Simulation summary

| Compound | System | Method | Remark | √(C<sub>33</sub>^D/ρ) [km/s] |
|---|---|---|---|---|
| wurtzite Zn0.67Mg0.33O with Ga on 8.33% of the cation sites and compensating vacancies on 4.17% of the cation sites | stress-free, one quasi-random Zn26Mg16Ga4O48 cell | hybrid DFT (HSE06) | not checked against measurements | 6.40 |
| In and Gd co-doped wurtzite AlN (8.33% and 8.33% of cation sites, respectively) | stress-free, one quasi-random Al40In4Gd4N48 cell | r²SCAN+rVV10 | - | 9.01 |
| Be and Ge co-doped wurtzite GaN (25% and 25% of cation sites, respectively) | stress-free, one quasi-random Ga24Be12Ge12N48 cell | DFT (LDA) | not checked against measurements | 8.58 |